Calculated properties

We ran r2SCAN+U on Mo2P3O12 (P1) and found that its shear modulus G is 36.9 GPa, its elastic modulus (E) is 89.7 GPa, its lateral contraction ratio ν is 0.22, its theoretical density is 3.35 g/cm³, its bulk modulus is 51.6 GPa and its A^U is 2.4. When Ti6N (P-31m) is calculated with DFT-r2SCAN, the shear modulus G is 77.5 GPa, the elastic modulus (E) is 196 GPa, the lateral contraction ratio ν is 0.27, the theoretical density is 4.65 g/cm³, the bulk modulus is 140 GPa and the A^U is 0.20. We ran DFT-r2SCAN on GaMgSc2C (P4/mmm) and found that its shear modulus G is 70.1 GPa, its elastic modulus (E) is 169 GPa, its lateral contraction ratio ν is 0.20, its theoretical density is 3.75 g/cm³, its bulk modulus is 94.6 GPa and its A^U is 0.08. When Au4CuPd2 (C2/m) is calculated with DFT-r2SCAN, the shear modulus G is 35.5 GPa, the elastic modulus (E) is 99.4 GPa, the lateral contraction ratio ν is 0.40, the theoretical density is 15.8 g/cm³, the bulk modulus is 164 GPa and the A^U is 1.3. We ran DFT-r2SCAN on Ga5Ru6Ta (Cmmm) and found that its shear modulus G is 110 GPa, its elastic modulus (E) is 286 GPa, its lateral contraction ratio ν is 0.30, its theoretical density is 11.4 g/cm³, its bulk modulus is 238 GPa and its A^U is 0.06. When La2SbTe (Pmmn) is calculated with r2SCAN+rVV10, the shear modulus G is 31.7 GPa, the elastic modulus (E) is 80.6 GPa, the lateral contraction ratio ν is 0.27, the theoretical density is 6.38 g/cm³, the bulk modulus is 58.9 GPa and the A^U is 2.3. When AgRh2Ca8 (Cm) is calculated with DFT-r2SCAN, the shear modulus G is 10.0 GPa, the elastic modulus (E) is 26.9 GPa, the lateral contraction ratio ν is 0.34, the theoretical density is 3.16 g/cm³, the bulk modulus is 26.9 GPa and the A^U is 2.6. When Fe2ScGeC (Cmcm) is calculated with DFT-r2SCAN, the shear modulus G is 66.0 GPa, the elastic modulus (E) is 172 GPa, the lateral contraction ratio ν is 0.30, the theoretical density is 6.14 g/cm³, the bulk modulus is 143 GPa and the A^U is 0.48. When SrRhPt (Imma) is calculated with DFT-r2SCAN, the shear modulus G is 59.2 GPa, the elastic modulus (E) is 154 GPa, the lateral contraction ratio ν is 0.30, the theoretical density is 11 g/cm³, the bulk modulus is 128 GPa and the A^U is 0.17. When Cd2SnO4 (Pbam) is calculated with DFT-r2SCAN, the shear modulus G is 52.7 GPa, the elastic modulus (E) is 142 GPa, the lateral contraction ratio ν is 0.35, the theoretical density is 7.62 g/cm³, the bulk modulus is 154 GPa and the A^U is 0.98. We ran DFT-r2SCAN on Na2SnGe2O8H2 (P-1) and found that its shear modulus G is 37.0 GPa, its elastic modulus (E) is 93.0 GPa, its lateral contraction ratio ν is 0.26, its theoretical density is 4.15 g/cm³, its bulk modulus is 62.2 GPa and its A^U is 0.42. As measured, it has a density of 4.24 g/cm³ (single crystal, X-ray density). We ran DFT-r2SCAN on Ti2AuB2 (Cmmm) and found that its shear modulus G is 133 GPa, its elastic modulus (E) is 327 GPa, its lateral contraction ratio ν is 0.23, its theoretical density is 8.88 g/cm³, its bulk modulus is 202 GPa and its A^U is 0.81. We ran DFT-r2SCAN on VMoRh2 (Cmmm) and found that its shear modulus G is 126 GPa, its elastic modulus (E) is 327 GPa, its lateral contraction ratio ν is 0.30, its theoretical density is 10.5 g/cm³, its bulk modulus is 271 GPa and its A^U is 1.2. We ran DFT-r2SCAN on Ga2Ir2Co2MnHf (P-4m2) and found that its shear modulus G is 82.3 GPa, its elastic modulus (E) is 217 GPa, its lateral contraction ratio ν is 0.32, its theoretical density is 13.1 g/cm³, its bulk modulus is 199 GPa and its A^U is 1.0. We ran DFT-r2SCAN on PbZr3O (Cmcm) and found that its shear modulus G is 42.9 GPa, its elastic modulus (E) is 117 GPa, its lateral contraction ratio ν is 0.36, its theoretical density is 8.84 g/cm³, its bulk modulus is 135 GPa and its A^U is 1.2. We ran DFT-r2SCAN on TaNbS (P4/nmm) and found that its shear modulus G is 60.9 GPa, its elastic modulus (E) is 148 GPa, its lateral contraction ratio ν is 0.21, its theoretical density is 9.79 g/cm³, its bulk modulus is 60.5 GPa and its A^U is 2.8. We ran DFT-r2SCAN on TaCa2Na3O6 (Fddd) and found that its shear modulus G is 60.1 GPa, its elastic modulus (E) is 148 GPa, its lateral contraction ratio ν is 0.23, its theoretical density is 4.65 g/cm³, its bulk modulus is 92.8 GPa and its A^U is 0.26. We ran r2SCAN+U on BaCo2V2O8 (R-3) and found that its shear modulus G is 41.7 GPa, its elastic modulus (E) is 106 GPa, its lateral contraction ratio ν is 0.27, its theoretical density is 4.82 g/cm³, its bulk modulus is 65.4 GPa and its A^U is 0.94. We ran DFT-r2SCAN on Ag2Pt3Ba (P6/mmm) and found that its shear modulus G is 51.8 GPa, its elastic modulus (E) is 136 GPa, its lateral contraction ratio ν is 0.32, its theoretical density is 12.9 g/cm³, its bulk modulus is 123 GPa and its A^U is 0.14. We ran DFT-r2SCAN on Pt2TiScCa (I-4m2) and found that its shear modulus G is 29.5 GPa, its elastic modulus (E) is 81.1 GPa, its lateral contraction ratio ν is 0.37, its theoretical density is 8.19 g/cm³, its bulk modulus is 106 GPa and its A^U is 0.27. We ran DFT-r2SCAN on Pt5YGe2 (Immm) and found that its shear modulus G is 53.2 GPa, its elastic modulus (E) is 145 GPa, its lateral contraction ratio ν is 0.36, its theoretical density is 14.6 g/cm³, its bulk modulus is 169 GPa and its A^U is 0.36. When YScCo2Ga (Imm2) is calculated with DFT-r2SCAN, the shear modulus G is 35.9 GPa, the elastic modulus (E) is 95.8 GPa, the lateral contraction ratio ν is 0.34, the theoretical density is 6.23 g/cm³, the bulk modulus is 93.9 GPa and the A^U is 0.58. When Cu5O4(AsO4)2 (P-1) is calculated with DFT-r2SCAN, the shear modulus G is 35.8 GPa, the elastic modulus (E) is 92.2 GPa, the lateral contraction ratio ν is 0.29, the theoretical density is 4.98 g/cm³, the bulk modulus is 65.5 GPa and the A^U is 2.7. When ZnTi2Sn2O7 (C2/c) is calculated with r2SCAN+rVV10, the shear modulus G is 17.4 GPa, the elastic modulus (E) is 44.4 GPa, the lateral contraction ratio ν is 0.28, the theoretical density is 4.51 g/cm³, the bulk modulus is 30.3 GPa and the A^U is 1.3.